Computed values

Calculations on K<sub>2</sub>CuSbSe<sub>4</sub> [C222, orthorhombic] with r2SCAN+rVV10 yield a crystallographic density D<sub>x</sub> of 4.49 g/cm^3 and a crystal binding energy relative to isolated atoms of 3.14 eV per atom. With r²SCAN, we obtain for Ba<sub>2</sub>CuPdO<sub>4</sub> [P2<sub>1</sub>/m, monoclinic] a crystallographic density D<sub>x</sub> of 6.25 g/cm^3.